crystal	space group	case	theory	remark	surface energy σ [J/m2]
AuSn	Pnma	(100) surface, 13.0 Å film	r2SCAN	-	0.67
cubic AuZn	P2_13	(001) surface plane, film thickness 10.0 Å	HISS+SOC	doubtful: it includes the strain energy of another functional's geometry	0.99
tetragonal InIr2U2	P4/mbm	(100) surface plane, film thickness 7.6 Å	PBEsol	-	1.97
monoclinic FeNb2O6	C2/m	(001) surface plane, film thickness 6.0 Å	LDA+U	doubtful: it includes the strain energy of another functional's geometry	1.38
rhombohedral Nb3Pt2Ta3	R32	(10-10) surface plane, film thickness 6.3 Å	HSE03	doubtful: it includes the strain energy of another functional's geometry	2.75
tetragonal Au2Ba	I4_1/amd	(100) surface plane, film thickness 8.9 Å	HSE12	doubtful: it includes the strain energy of another functional's geometry	0.65
monoclinic Pb3Se2Te	P2/m	(110) surface plane, film thickness 11.4 Å	PET-OMAD-S (machine-learned potential)	-	0.42
ScZrP2	R-3m	(11-20) surface, 3.7 Å film	PET-OMAD-S (machine-learned potential)	-	1.60
orthorhombic O2PdRb2	Cmc2_1	(010) surface plane, film thickness 11.2 Å	PBEsol	-	0.58
tetragonal Mg2ZnZr2	I4/mmm	(001) surface plane, film thickness 10.3 Å	r2SCAN	-	0.75
MgZn4Se5	I-4	(100) surface, 4.5 Å film	BEEF-vdW	doubtful: it includes the strain energy of another functional's geometry	0.56
trigonal Co3Fe2Ga	P-3m1	(10-10) surface plane, film thickness 6.9 Å	PET-OMat-S (machine-learned potential)	-	2.37
TaRh	P2/m	(001) surface, 18.1 Å film	HSE06	doubtful: it includes the strain energy of another functional's geometry	2.41
GaBN2	P3m1	(11-20) surface, 7.2 Å film	AM05	doubtful: it includes the strain energy of another functional's geometry	0.76
monoclinic AlCu2InS2Se2	C2	(100) surface plane, film thickness 5.5 Å	PBEsol	-	0.77
Ti4N5	I4/m	(100) surface, 6.6 Å film	PBEsol	-	1.72